AM05 run on Y2C3N6 [C2/m], substitutional silver impurity at the yttrium site (Ag_Y), on 1 of 6 sublattice sites (remark: doubtful) finished: net spin magnetic moment per cell = 0.431 μ_B, maximum local spin moment = 0.084 μ_B
TASK run on LiFeCl4 [I-4], substitutional lead impurity at the lithium site (Pb_Li), on 1 of 5 sublattice sites finished: net spin magnetic moment per cell = 24 μ_B, maximum local spin moment = 4.049 μ_B
LDA run on RbZnI3 [C2/m], neutral iodine self-interstitial (I_i), 30-atom simulation cell finished: net spin magnetic moment per cell = 1 μ_B, maximum local spin moment = 0.513 μ_B
r2SCAN run on Ba3Sc4O9 [R-3m], substitutional rubidium impurity at the barium site (Rb_Ba) (9-fold site), dopant: Rb, 16.7% (remark: doubtful: the moment doesn't fit the electron count, so bands are partly filled on this k-mesh) finished: net spin magnetic moment per cell = 0.873 μ_B, maximum local spin moment = 0.150 μ_B
r2SCAN run on KRhO2 [R-3m], substitutional nitrogen impurity at the oxygen site (N_O), dopant: N, 7.14% finished: net spin magnetic moment per cell = 0.999 μ_B, maximum local spin moment = 0.289 μ_B
PBEsol run on ScAlO3 perovskite, substitutional ruthenium impurity at the aluminum site (Ru_Al), on 1 of 8 sublattice sites finished: net spin magnetic moment per cell = 1 μ_B, maximum local spin moment = 0.616 μ_B
PBEsol run on GaS [R-3m], substitutional ruthenium impurity at the gallium site (Ru_Ga), on 1 of 14 sublattice sites finished: net spin magnetic moment per cell = 1 μ_B, maximum local spin moment = 0.699 μ_B
r2SCAN run on Sr2SnO4 [P42/ncm], Ru substituting for Sn, 1 in 4 finished: net spin magnetic moment per cell = 2 μ_B
PBEsol run on CsMnAs [P4/nmm], neutral missing cesium atom (v_Cs), 24-atom simulation cell finished: net spin magnetic moment per cell = 0.000 μ_B, maximum local spin moment = 3.262 μ_B
r2SCAN run on palmierite-type Sr3V2O8, substitutional tin impurity at the vanadium site (Sn_V), dopant: Sn, 25% finished: net spin magnetic moment per cell = 1 μ_B
PBEsol+SOC run on MgCdZn4O6 [P3], neutral missing zinc atom (v_Zn) (site 2 of 2), 36-atom simulation cell finished: net spin magnetic moment per cell = 1.945 μ_B, maximum local spin moment = 0.251 μ_B, magnitude of the largest atomic orbital magnetic moment = 0.002 μ_B
HSEsol run on LaMnGe [P4/nmm], neutral Mn vacancy, 24-atom cell finished: net spin magnetic moment per cell = 25.59 μ_B, maximum local spin moment = 3.972 μ_B
PBEsol run on Rb3PtH5 [P4/mbm], neutral missing rubidium atom (v_Rb) (8-fold site), 36-atom simulation cell finished: net spin magnetic moment per cell = 1 μ_B, maximum local spin moment = 0.245 μ_B
PBEsol run on α-SrTa2O6, substitutional arsenic impurity at the oxygen site (As_O) (site 2 of 4), on 1 of 24 sublattice sites finished: net spin magnetic moment per cell = 1 μ_B, maximum local spin moment = 0.319 μ_B
PBEsol run on MgBe2Te3 [Cc], substitutional gallium impurity at the beryllium site (Ga_Be) (site 1 of 2), on 1 of 12 sublattice sites (remark: doubtful) finished: net spin magnetic moment per cell = 0.228 μ_B, maximum local spin moment = 0.051 μ_B
r²SCAN+rVV10 run on Cu2NiSiO5 [C2/m], neutral Ni interstitial, 36-atom cell (remark: doubtful: the run may have ended in a false, metastable or unconverged electronic or spin state) finished: net spin magnetic moment per cell = 14 μ_B